Q: What does PBEsol on HSE06 geometries give for C_O–V_O in monoclinic zirconia in P21/c, no. 14 (charge +1, spin 1/2, on the O site with 4 Zr at a mean 2.21 Å and the O site with 3 Zr at a mean 2.09 Å, about C1 symmetry, nucleus: Zr with 6 O at 2.07 to 2.24 Å and 1 C at 2.38 Å, 2.38 Å from the atom with the most spin) (remark: this charge is never the stable one; the isotropic part lacks core polarization)?
A: The Zr-91 spin-dipolar hyperfine constant A_dip (A∥ = A_iso + 2A_dip) is -11.5 MHz.

Task: estimate the DD-PBE0 on HSE06 geometries result for N_O in HZO (HfZrO4) in Pc, no. 7 (polar orthorhombic phase, Hf and Zr in alternate (001) planes, charge +2, spin 1/2, on the O site with 2 Hf and 1 Zr at a mean 2.11 Å, about C1 symmetry, nucleus: Zr with 7 O at 2.02 to 2.45 Å, 3.25 Å from the atom with the most spin) (remark: the isotropic part lacks core polarization).
Answer: Zr-91 spin-dipolar hyperfine constant A_dip (A∥ = A_iso + 2A_dip) -2.28 MHz